Calculated properties

| Formula | Space group | System | Method | Remark | Result |
|---|---|---|---|---|---|
| Ca1 Fe1 Ru1 Si2 | I-4m2 | - | HISS | doubtful: the cells may be in different spin or electronic states, so their differences needn't come from the stated change | density of states within about 0.4 eV of the Fermi level 0.392 states/eV per atom |
| Au1 Sn2 Zr6 | P31m | Sn$_{Zr}^{0}$ (4-fold site), 27-atom cell | DFT-r2SCAN | - | density of states within about 0.4 eV of the Fermi level 0.784 states/eV per atom |
| C1 Hf3 N6 Zr4 | P1 | Va$_{Zr}^{0}$ (site 1 of 4), 28-atom cell | DFT-PBEsol | - | density of states within about 0.4 eV of the Fermi level 0.254 states/eV per atom |
| C1 Hf1 S1 Zr1 | R3m | Va$_{Zr}^{0}$, 28-atom cell | DFT-r2SCAN | - | density of states within about 0.4 eV of the Fermi level 0.252 states/eV per atom |
| Bi1 Sc2 Sn3 | I4$_{1}$/amd | Sc$_{i}^{0}$, 24-atom cell | HISS | - | density of states within about 0.4 eV of the Fermi level 0.376 states/eV per atom |
| CrIrGa2 | Fm-3m | Si substituting for Ga, 1 in 16 | DFT-r2SCAN | - | density of states within about 0.4 eV of the Fermi level 0.399 states/eV per atom; spin polarisation near the Fermi level 55.20 %; net spin moment of the cell 27.25 μB; largest spin moment on one atom 3.434 μB |
| Al2 Cu2 Te6 Zn1 | P1 | - | DFT (LDA) | - | density of states within about 0.4 eV of the Fermi level 0.451 states/eV per atom |
| Hf1 N4 Nb2 Zr1 | P-6m2 | - | DFT-r2SCAN | - | density of states within about 0.4 eV of the Fermi level 0.364 states/eV per atom |
| Mn3AuN | Pm-3m | As substituting for N, 1 in 8 | vdW-DF-C09 | not the ground state | density of states within about 0.4 eV of the Fermi level 0.591 states/eV per atom; spin polarisation near the Fermi level -15.74 %; net spin moment of the cell 79.63 μB; largest spin moment on one atom 3.369 μB |
| austenite (iron) | - | Sb$_{Fe}$, 1 in 27 | DFT-r2SCAN | - | density of states within about 0.4 eV of the Fermi level 0.847 states/eV per atom; spin polarisation near the Fermi level -67.62 %; net spin moment of the cell 72.5 μB; largest spin moment on one atom 2.941 μB |
| Hf2 S1 Se4 Ta2 Te3 | Cm | - | vdW-DF3-opt2 | - | density of states within about 0.4 eV of the Fermi level 0.435 states/eV per atom |
| Co1 Hf3 Si3 | C2/m | - | DFT-HSE06 | - | density of states within about 0.4 eV of the Fermi level 0.348 states/eV per atom |
| Au1 Mn1 Pd14 | P4/mmm | - | DFT-PBEsol | - | density of states within about 0.4 eV of the Fermi level 1.418 states/eV per atom; spin polarisation near the Fermi level 5.58 %; largest spin moment on one atom 3.977 μB |
| Pt1 Ru1 | R-3m | Ag$_{Ru}$, 1 in 16 | DFT-PBEsol | - | density of states within about 0.4 eV of the Fermi level 1.244 states/eV per atom |
| Ti4N | Cmmm | neutral Ti vacancy (14-fold site), 30-atom cell | DFT-HSE06 | - | density of states within about 0.4 eV of the Fermi level 0.488 states/eV per atom |
| B3 Ir3 Ni1 | R-3 | - | BEEF-vdW | - | density of states within about 0.4 eV of the Fermi level 0.383 states/eV per atom |
| TiCr2 | Fd-3m | Mo substituting for Ti, 1 in 8 | r2SCAN+SOC | - | density of states within about 0.4 eV of the Fermi level 0.592 states/eV per atom |
| nickel monosilicide | Pmmn | - | r2SCAN+SOC | - | density of states within about 0.4 eV of the Fermi level 0.260 states/eV per atom |
| Ag5 Pd2 | P-1 | Va$_{Ag}^{0}$ (next to 8 Ag and 4 Pd), 28-atom cell | DFT-HSE06 | - | density of states within about 0.4 eV of the Fermi level 0.216 states/eV per atom |
| Mo2 N4 Ta1 W1 | P-3m1 | Bi$_{Mo}$, 1 in 8 | DFT-r2SCAN | - | density of states within about 0.4 eV of the Fermi level 0.378 states/eV per atom |
| Ag2 Cu7 | R-3 | Pd$_{Cu}$ (next to 6 Ag and 6 Cu), 1 in 28 | DFT-r2SCAN | - | density of states within about 0.4 eV of the Fermi level 0.287 states/eV per atom |
| As1 Hf1 Sb1 Zr1 | P6$_{3}$mc | - | DFT-r2SCAN | - | density of states within about 0.4 eV of the Fermi level 0.298 states/eV per atom |
| Sn4 Zr5 | P6$_{3}$/mcm | - | AM05 | - | density of states within about 0.4 eV of the Fermi level 0.612 states/eV per atom |
| C3 Mo2 Ti2 | R-3m | - | r2SCAN+SOC | - | density of states within about 0.4 eV of the Fermi level 0.314 states/eV per atom |
| Cu3 Mg3 Y1 | P6$_{3}$/m | - | DFT-PBEsol | - | density of states within about 0.4 eV of the Fermi level 0.471 states/eV per atom; shear modulus (Hill average) 21.38 GPa; Young's modulus (Hill average) 56.70 GPa; elastic constant C11 64.15 GPa; elastic constant C12 35.83 GPa; elastic constant C13 59.68 GPa |
| Zr$_{3}$AlC$_{2}$ MAX phase | P6$_{3}$/mmc | Sb$_{Zr}$ (6-fold site), 1 in 18 | MS0 | - | density of states within about 0.4 eV of the Fermi level 0.323 states/eV per atom |
| MgAgSn | I4/mmm | Pd substituting for Ag, 1 in 10 | DFT-PBEsol | - | density of states within about 0.4 eV of the Fermi level 0.354 states/eV per atom |
| dihafnium sulfide | P6$_{3}$/mmc | Mo$_{Hf}$, 1 in 16 | DFT-HSE06 | - | density of states within about 0.4 eV of the Fermi level 0.403 states/eV per atom |
| B1 Se2 Ta2 | - | two-dimensional (2D) nanosheet | DFT-PBEsol | - | density of states within about 0.4 eV of the Fermi level 0.360 states/eV per atom |
| Ba3Cr2O8 | R-3m | - | DFT-HSE06 | - | density of states within about 0.4 eV of the Fermi level 0.344 states/eV per atom; spin polarisation near the Fermi level 100 %; largest spin moment on one atom 0.876 μB |
| Bi1 C2 Y4 Zn1 | P-6m2 | - | r2SCAN+rVV10 | - | density of states within about 0.4 eV of the Fermi level 0.560 states/eV per atom |
| Ag4 Al3 Sr2 Zn1 | P-4m2 | - | DFT (LDA) | - | density of states within about 0.4 eV of the Fermi level 0.544 states/eV per atom |